[DFT (r2SCAN)] amorphous InGaZnO₄ quenched at 270 K/ps, O atom (neighbours Ga at 1.89 Å (which has 4 O), Ga at 1.92 Å (4 O), In at 2.37 Å (6 O), In at 2.38 Å (4 O); 2.63 Å from the defect) at an O vacancy (charge +1; the missing O was bonded to 2 In and 1 Ga; nearest metals In at 2.0 Å, In at 2.1 Å, Ga at 2.3 Å, Ga at 3.5 Å and In at 3.8 Å) (remark: not checked against measurements; a learned potential made the glass; this form is never the stable one in HSE06): oxygen-17 isotropic hyperfine coupling (HFC) = -66.8 MHz, smallest-magnitude principal value of the ¹⁷O hyperfine tensor = -57.1 MHz, ¹⁷O hyperfine principal value (intermediate in magnitude) = -57.2 MHz, oxygen-17 principal hyperfine parameter A of largest magnitude = -86.2 MHz
[DFT (r2SCAN)] amorphous Ga2O3, O atom (neighbours Ga at 1.84 Å (which has 4 O), Ga at 1.92 Å (5 O), Ga at 1.93 Å (3 O); 2.7 Å from the defect) at an O vacancy (charge +1; the missing O was bonded to 3 Ga; nearest metals Ga at 1.9 Å, Ga at 2.3 Å, Ga at 2.5 Å, Ga at 2.7 Å and Ga at 2.9 Å) (remark: not checked against measurements; a learned potential made the glass; the structure isn't a minimum in HSE06; this form is never the stable one in HSE06): oxygen-17 isotropic hyperfine coupling (HFC) = -127 MHz, smallest-magnitude principal value of the ¹⁷O hyperfine tensor = -117 MHz, ¹⁷O hyperfine principal value (intermediate in magnitude) = -117 MHz, oxygen-17 principal hyperfine parameter A of largest magnitude = -148 MHz
[HSE06 on r2SCAN geometries] amorphous phase of In-Ga-Zn-O with 1:3:6 cation stoichiometry, O atom (neighbours Ga at 1.84 Å (which has 4 O), Zn at 1.88 Å (3 O), Zn at 1.97 Å (5 O); 2.45 Å from the defect) at interstitial H (charge 0; as H on metal; nearest metals Zn at 1.7 Å, Zn at 1.7 Å, Ga at 2.8 Å, Zn at 2.8 Å and Zn at 3.1 Å) (remark: a learned potential made the glass; the structure isn't a minimum in HSE06; this form is never the stable one in HSE06): oxygen-17 isotropic hyperfine coupling (HFC) = -21.2 MHz, smallest-magnitude principal value of the ¹⁷O hyperfine tensor = 1.0 MHz, ¹⁷O hyperfine principal value (intermediate in magnitude) = 1.4 MHz, oxygen-17 principal hyperfine parameter A of largest magnitude = -66.0 MHz